At the DFT-LDA level, CaMg2Cu2 (P-1) shows an electronic DOS in a window of about ±0.4 eV centered on the Fermi energy of 0.453 states/eV per atom.
At the r²SCAN+D3(BJ)-ATM level, the Ba5Bi2O2(0 1 0) surface (#12) (8.3-Å-thick slab) shows a CBM depth below vacuum of 2.19 eV.
At the GFN1-xTB (tight binding) level, Pb4STeSe2 (P4/mmm) shows a volume of 26.4 Å^3/atom.
At the r2SCAN meta-GGA level, TaMo10 (#12) shows a volume of 15.8 Å^3/atom.
According to r2SCAN meta-GGA, Cd2Al8Sb2AsP5Se2 (#6) has a volume of 23.8 Å^3/atom.
According to DSH, a neutral F vacancy in SrY2F8 (#123) (33-atom simulation cell) has a calculated largest eigenvalue gap in the neighborhood of the Fermi level of 8.213 eV, a calculated energy gap between occupied and unoccupied states of 3.725 eV, a total spin moment ms of the cell of 1 Bohr magnetons and a maximum spin magnetic moment on a single atom of 0.053 Bohr magnetons.
At the HSE06 hybrid DFT level, a thin film exposing the (100) face of ScNi2B2C (thickness ≈ 8 Å, indices referred to the ordered cell) shows an electronic DOS in a window of about ±0.2 eV centered on the Fermi energy of 0.455 states/eV per atom.
According to GGA-PBEsol, Al3InN4 (Pm-3m) has a volume of 9.6 Å^3/atom.
At the GGA-PBEsol level, MnCuGa (#187) (remark: without LO-TO splitting) shows a highest phonon wavenumber at q = 0 (without LO–TO splitting) of 273 cm-1.
At the MACE-MPA-0 (machine-learned potential) level, the Ba2Ir3O8(1 1 0) surface (#12) (11.1-Å-thick slab) shows a surface energy per unit area of 0.74 J/m².
According to HSE06 hybrid DFT, a Cu dopant on a Mg site in MgZnSiO4 (#26) (site fraction 1/4) has a calculated energy gap between occupied and unoccupied states of 3.606 eV, a total spin moment ms of the cell of 1 Bohr magnetons and a maximum spin magnetic moment on a single atom of 0.750 Bohr magnetons.
At the SevenNet-0 (machine-learned potential) level, ordered In0.75Ga0.25P0.75Sb0.25 (#38) shows a volume of 27.2 Å^3/atom.
According to r2SCAN meta-GGA, MoRuGe4 (#11) has a length of lattice vector a of 6.307 Å, a length of lattice vector b of 3.530 Å, a c of 8.370 Å, a ρ of 8.693 g/cm^3, an avg. NN distance rNN of 2.573 Å and a ∠(a, c) of the conventional cell of 91.54 deg.
At the GGA-PBEsol level, the (001) surface of LaFeF6 (Fm-3m) (8.5 Å film) shows a surface energy per unit area of 0.42 J/m².
According to N12, Co10NiPtAl4 (#44) has an electronic DOS in a window of about ±0.4 eV centered on the Fermi energy of 1.293 states/eV per atom, a spin polarisation of the electronic states near the Fermi level of -57.61 % and a maximum spin magnetic moment on a single atom of 1.266 Bohr magnetons.
At the sX-LDA level, the ordered Ge0.75Si0.25(0 1 0) surface (#11) (11.8-Å-thick slab passivated with hydrogen) shows a calculated band gap of 1.14 eV.
According to GGA-PBEsol, RaSrCdSb2 (Cmc21) has a hole eff. mass (directional harmonic avg.) of 0.178 m₀, a polycrystalline shear modulus in the Voigt-Reuss-Hill approximation of 19.75 GPa, a polycrystalline Young's modulus (Hill) of 49.51 GPa, a polycrystalline Poisson's ratio ν (Hill average) of 0.254 and a longitudinal wave velocity of the polycrystalline aggregate of 3.079 km s⁻¹.
At the DFT-LDA level, a neutral Sc vacancy in ScPt2Zn (P4/mmm) (32-atom cell) shows an electronic DOS in a window of about ±0.4 eV centered on the Fermi energy of 0.314 states/eV per atom.
At the vdW-DF2 level, a Fe dopant on a Pd site in L12 Pd3Sn (site fraction 1/24) (remark: doubtful: the moment doesn't fit the electron count, so bands are partly filled on this k-mesh) shows a total spin moment ms of the cell of 2.666 Bohr magnetons and a maximum spin magnetic moment on a single atom of 2.839 Bohr magnetons.
According to r2SCAN meta-GGA, Ru2InPb3 (#69) has a volume of 23.3 Å^3/atom.
At the GGA-PBEsol level, VFe2S4 (Cm) shows a volume of 13.2 Å^3/atom.
According to GGA-PBEsol, a neutral Co vacancy (next to 8 Co and 4 Zn) in Co3Zn (#123) (32-atom simulation cell) has an average outward breathing displacement of the defect's nearest neighbours of -0.011 Å and a largest host-atom relaxation distance of 0.032 Å.
At the DFT-LDA level, the CuIn3(1 1 0) surface (#11) (7.1-Å-thick slab) shows a work function Φ of 4.16 eV.
According to SG4, Rb3TcO4 (#121) has a volume of 21.1 Å^3/atom.
According to r²SCAN+D3(BJ), a neutral As antisite on the P site (site 3 of 3) in Ga3Al3P5As (#3) (24-atom simulation cell) has a calculated largest eigenvalue gap in the neighborhood of the Fermi level of 1.730 eV and a calculated energy gap between occupied and unoccupied states of 1.730 eV.
At the PBEsol+DMFT level, a Fe dopant on a Mn site (site 1 of 2) in Mn3Rh2Se8 (#12) (site fraction 1/6) (remark: not the ground state) shows a max. long-lived d moment (PM state) of 4.409 Bohr magnetons and a largest instantaneous d-shell magnetic moment of 4.463 Bohr magnetons.
At the r2SCAN meta-GGA level, the RuIr4Co3(1 1 0) surface (#123) (5.6-Å-thick slab) (remark: doubtful) shows an avg. NN distance rNN of 2.562 Å, a film thickness t from the outermost nuclear positions of 3.687 Å and a smallest interatomic separation of 2.548 Å.
According to v2-sregTM, the (010) surface of InGaAlP3 (Cc) (17.8 Å film) has a CBM depth below vacuum of 4.10 eV.
At the r2SCAN meta-GGA level, an Ag dopant on a Cu site in SrNiCuSi (#187) (site fraction 1/8) shows a length of lattice vector a of 4.084 Å, a c of 10.59 Å, an average bond length at the dopant site (6 nearest neighbors) of 2.559 Å and a per-atom volume change ΔV/V0 of 1.225 %.
At the r²SCAN+D3(BJ)-ATM level, the HfTiNbPd(1 1 0) surface (#99) (11.5-Å-thick slab) shows a surface energy per unit area of 2.28 J/m².
At the r2SCAN meta-GGA level, a neutral P vacancy (next to 1 Al and 3 Ga) in Ga5AlN4P2 (R3) (24-atom cell) shows an average outward breathing displacement of the defect's nearest neighbours of -0.173 Å and a largest host-atom relaxation distance of 0.323 Å.
According to r2SCAN meta-GGA, a vanadium dopant on a Nb site (site 1 of 2) in Ti5Nb3N8 (#2) (site fraction 1/6) has a length of lattice vector a of 3.028 Å, a length of lattice vector b of 5.257 Å, a c of 10.08 Å, an average bond length at the dopant site (6 nearest neighbors) of 2.119 Å and a per-atom volume change ΔV/V0 of -1.041 %.